a-InGaZnO4 (low density, 4.75 g/cc), O atom (bonded to 1 In and 2 Ga; 3.75 Å from the defect) at interstitial H (charge +1; as a hydroxyl; nearest metals Zn at 2.5 Å, In at 2.6 Å, Zn at 2.6 Å, In at 2.8 Å and In at 3.0 Å) by DFT (r2SCAN) (remark: not checked against measurements; a learned potential made the glass; without the cell's charged background, about 0.2 eV higher per unit of positive charge; with the core hole its sign may differ) => initial-state O 1s binding-energy shift (relative to its element's mean in the defect-free film) 0.11 eV, initial-state O 1s binding-energy shift (relative to the same atom without the defect) 0.03 eV